Calculated properties

At the HSE06 (partly with r2SCAN force constants) + T-matrix and Boltzmann transport level, an In-on-Zr substitution (In(Zr)) in monoclinic ZrO2 in P21/c, no. 14 (1E20 defects/cc, defect charge -1, free-carrier scattering off) (remark: the same calculation in r2SCAN missed its lab check on dopants that give free carriers; the host's anharmonic force constants fit less well than usual) shows a mean inverse phonon lifetime at 8 THz from the defect mass difference alone of 5.8 ns⁻¹.

At the DFT-HSE06 level, an O vacancy near the interface of HfO2/SiO2 on Si(001) (1.7 Å into the amorphous SiO2 from interface 3, the second interface of SiO2 with HfO2, at a site bonded to 2 Si) (remark: one site in one model; shallow levels aren't counted) shows an equilibrium charge state at E_F = E_VBM of Si of 2 e and an equilibrium defect charge for the Fermi level at E_C of Si of 0.00 e.

At the HSE06-D3(BJ)//r2SCAN+rVV10 level, the etch step (*Ge)2(*GeH)GeF + HF(g) → (*Ge)2GeF2 + *GeH2 (HF breaking the Ge-Ge dimer bond) on H-terminated Ge(100)-(2×1) (one H per dimer atom) (1.28 nm² supercell) (remark: r2SCAN+rVV10 missed its lab check on barriers) shows an activation barrier relative to the adsorbed reactants of 1.55 eV.

At the transition-state theory on rev-vdW-DF2//r2SCAN+rVV10 level, the reaction O-Mn(iPr-amd)* + NH3 → O-Mn(NH2)* + HiPr-amd (co-reactant's ligand exchange; following O-H* + Mn(iPr-amd)2 → O-Mn(iPr-amd)* + HiPr-amd; the grafted Mn is bonded to one O and one OH of the surface; iPr-amd = N,N'-diisopropylacetamidinato) on hydroxylated α-cristobalite SiO2(101) with 4.9 single silanols per nm² (surface cell area 1.63 nm²) (remark: r2SCAN+rVV10 missed its lab check on barriers; a barrierless path may exist) shows a common logarithm of the rate constant in s⁻¹ for the adsorbed reactant to cross the barrier at 300 °C of 5.8 and a common logarithm of the rate constant in s⁻¹ for the adsorbed reactant to cross the barrier at 400 °C of 6.8.

At the harmonic transition-state theory on rev-vdW-DF2 level, the reaction MoH* → Mo* + H* on Mo/Si-terminated tetragonal MoSi2(110) (remark: this method missed its lab check on barriers) shows a log10 k_fwd (s⁻¹) at 200 °C of 9.9, a log10 k_fwd (s⁻¹) at 300 °C of 10.4, a log10 k_fwd (s⁻¹) at 400 °C of 10.8 and a log10 of the reverse rate coefficient in s⁻¹ per surface site at 300 °C, for unit coverages of the reacting species of 12.7.

At the rev-vdW-DF2 level, AlH(CH3)2 adsorbed on Al/Sc-terminated Al3Sc(111) precovered with 3.0 (Cp) per nm² (2.03 nm² cell) (remark: this method missed its lab check on clean surfaces; the surface itself rearranges; an adsorbed state may be short-lived; may include a further rebuilding of the surface; the clean surface's cell may differ in width) shows an adsorption energy difference from the bare surface (positive if weaker) of 0.34 eV.

According to optB88-vdW//rev-vdW-DF2, the reaction Mo(acac)3* → Mo(acac)2* + acac* on Mo(110) precovered with 4.6 CH3 per nm² (1.75 nm² cell, acac: acetylacetonate) (remark: the same calculation in rev-vdW-DF2 missed its lab check on clean surfaces' barriers; it binds differently on the clean surface) has a transition-state energy relative to that on the clean surface, both referenced to the gas phase of 3.54 eV.

According to G0W0@ωB97X-D3(BJ)//ωB97X-D3(BJ), gaseous Hf(OiPr)2 (name: diisopropoxohafnium) (remark: not checked against measurements) has a binding energy of occupied level 1 counted down from the HOMO, degenerate levels counted once of 6.4 eV, a binding energy of occupied level 2 counted down from the HOMO, degenerate levels counted once of 10.5 eV, a binding energy of occupied level 3 counted down from the HOMO, degenerate levels counted once of 10.9 eV, a binding energy of occupied level 4 counted down from the HOMO, degenerate levels counted once of 13.0 eV, a binding energy of occupied level 5 counted down from the HOMO, degenerate levels counted once of 13.0 eV and a binding energy of occupied level 6 counted down from the HOMO, degenerate levels counted once of 13.5 eV.

At the PBEsol ΔSCF on r2SCAN+rVV10 geometries level, a Si atom (in C4H13N2Si; bonded to H and 2 N, and to N of the surface) of the adsorbed product of the step N-H* + SiH(NMe2)3 → N-SiH(NMe2)2* + HNMe2 on AlN(10-10), with one NH2 on each top Al and one H on each top N (coverage 1.08 per nm²) (remark: its lab check passed, but had no case like this; the product may have lower forms) shows a Si 2p3/2 binding energy (referenced to the vacuum level of the adsorbate-free surface, calibrated to one measured line) of 104.90 eV.

At the DD-PBE0 on HSE06 geometries level, the Si–Nb complex (Si(Hf)–Nb(Hf)) in monoclinic HfO2 in P21/c, no. 14 (charge -1, spin 1, about C1 symmetry, nucleus: Nb with 7 O at 2.10 to 2.31 Å, part of the defect and with the most spin) (remark: transition-metal guests' couplings missed their lab check; much of the isotropic part may be the PAW potential's error; the PAW potential put a test molecule's isotropic part far off; the orbital term is left out, and may be large) shows an isotropic HFCC of niobium-93 of -228 MHz.

At the DFT-r2SCAN level, the F–P complex (F(i)–P(N)) in wurtzite GaN (total magnetic moment 0 μB for q = +3 and 1 μB for q = +2, metastable configuration at q = +2) (remark: it has rearranged away from the named sites; one charge is never the lowest (negative U); such barriers missed their lab check, and real ones can be far lower) shows a hole capture barrier E_b (classical, CCD, initial charge state q = +2) of 0.14 eV.

At the harmonic transition-state theory on RPBE//rev-vdW-DF2 level, acac ligand detachment from Ir(acac)3* to give Ir(acac)2* + acac* on Ir(111) with Al preadsorbed at 11.2 × 10¹⁴ atoms/cm² (1.61 nm² cell, acac: acetylacetonate) (remark: the surface itself rearranges; the layer rearranges into a higher form than its reference, and a lower one may exist; the search may have missed a lower arrangement of the layer; DFT didn't follow the whole path; may be too fast, as any rise to the separated fragments isn't counted; the reactant is unbound in this method, so this means little) shows a log10 k_fwd (s⁻¹) at 200 °C of 9.9, a log10 k_fwd (s⁻¹) at 300 °C of 10.5 and a log10 k_fwd (s⁻¹) at 400 °C of 10.9.